Computed values

Calculations on an amorphous mixed oxide of indium, gallium and zinc in the atomic proportions 2:1:2 (non-defective) with LAK on r2SCAN geometries (remark: such values missed their lab check; a learned potential made the glass) yield a site- and sample-averaged magnitude of the quadrupolar coupling C_Q for ¹⁷O (7 quenched samples) of 3.04 MHz, a site-averaged absolute NQCC (C_Q) of O-17, minimum among 7 quenched structures of 2.86 MHz, a ¹⁷O ⟨abs(C_Q)⟩ (max over 7 quenched cells) of 3.20 MHz, a 1σ scatter of the mean quadrupole coupling constant magnitude C_Q of ¹⁷O over 7 quenched samples of 0.13 MHz, a mean size of the quadrupole coupling C_Q of ⁶⁷Zn, mean over 7 quenched samples of 21.0 MHz and a minimum mean magnitude of the ⁶⁷Zn nuclear quadrupole coupling constant C_Q over 7 quenched samples of 19.0 MHz. Calculations on the 99 O atoms in amorphous mixed oxide of indium, gallium and zinc in the atomic proportions 1:2:1 (defect-free, melt-quenched sample 6) with r2SCAN with semicore states (remark: such values missed their lab check; a learned potential made the glass) yield an average absolute nuclear quadrupole coupling constant C_Q of ¹⁷O across all sites of 4.36 MHz, a site-averaged magnitude of the ¹⁷O NMR quadrupolar coupling C_Q (71 sites with 3 metal atoms in the first coordination shell) of 5.00 MHz and a site-averaged magnitude of the ¹⁷O NMR quadrupolar coupling C_Q (28 sites with 4 metal atoms in the first coordination shell) of 2.74 MHz. Calculations on the 102 O atoms in amorphous mixed oxide of indium, gallium and zinc in the atomic proportions 2:3:1 (defect-free, melt-quenched sample 6) with LAK on r2SCAN geometries (remark: such values missed their lab check; a learned potential made the glass) yield an average absolute nuclear quadrupole coupling constant C_Q of ¹⁷O across all sites of 3.83 MHz, a site-averaged magnitude of the ¹⁷O NMR quadrupolar coupling C_Q (68 sites with 3 metal atoms in the first coordination shell) of 4.54 MHz and a site-averaged magnitude of the ¹⁷O NMR quadrupolar coupling C_Q (33 sites with 4 metal atoms in the first coordination shell) of 2.33 MHz. Calculations on the 90 O atoms in amorphous mixed oxide of indium, gallium and zinc in the atomic proportions 5:1:6 (defect-free, melt-quenched sample 7) with LAK on r2SCAN geometries (remark: such values missed their lab check; a learned potential made the glass) yield an average absolute nuclear quadrupole coupling constant C_Q of ¹⁷O across all sites of 2.85 MHz, a site-averaged magnitude of the ¹⁷O NMR quadrupolar coupling C_Q (20 sites with 3 metal atoms in the first coordination shell) of 4.10 MHz and a site-averaged magnitude of the ¹⁷O NMR quadrupolar coupling C_Q (69 sites with 4 metal atoms in the first coordination shell) of 2.51 MHz.